Simulation summary

| formula | symmetry | case | method | result |
|---|---|---|---|---|
| Al2NP | R3m | (11-20) surface, 5.2 Å film | PET-OMat-S (machine-learned potential) | E_surf 0.8 J/m2 |
| 1T-PtSe2 | - | - | TPSS | D(E) averaged from about 0.4 eV below to about 0.4 eV above E_F 0.247 states/eV per atom |